EV93 gives T′-La2CuO4 (I4/mmm) a mean density of states in a window of roughly ±0.4 eV centred on EF of 0.177 states/eV per atom. HISS predicts that a Pb dopant on an Ag site in tetragonal SrAu2Ag2 (I4/mmm) (on 1 of 10 sublattice sites) has a mean density of states in a window of roughly ±0.4 eV centred on EF of 0.311 states/eV per atom. r²SCAN+D4 predicts that Ag3Hg2In3Te6Se2 (P1) has an alloy formation enthalpy from the P-4 parent compounds Ag3Hg2In3Te8 and Ag3Hg2In3Se8 of 8.382 meV/atom. PBEsol+DMFT predicts that rhombohedral Mn3Ga4 (10-11) (R-3m) (thickness t = 10.6 Å) has a highest long-lived on-site d-electron moment in the paramagnetic (PM) phase of 3.655 Bohr magnetons and an instantaneous d-shell moment (maximum over sites) of 3.767 Bohr magnetons. HSE06 gives Fe substituting for Mn in Rb2MnSe2 (Ibam) (1 in 6) (remark: not the ground state) a computed max. energy gap near EF of 2.580 eV, a computed HOMO-LUMO energy gap ΔEHL of 2.580 eV, a total magnetic moment per cell of 29 Bohr magnetons and a maximum site-projected spin moment of 4.524 Bohr magnetons. GGA-PBEsol predicts that a (10-10)-oriented slab of SmCd2 (thickness of about 9 Å, with substitution of the outermost Cd by Li) has a magnetization M of 2.15 μB/atom. LDA predicts that orthorhombic CaThBr6 (Pmma) (remark: doubtful: it includes the strain energy of another functional's geometry) has a ΔHf of -2.16 eV atom⁻¹. r²SCAN predicts that Ti3MoGe8 (Pm) has a mean atomic volume of 16.5 A^3/atom.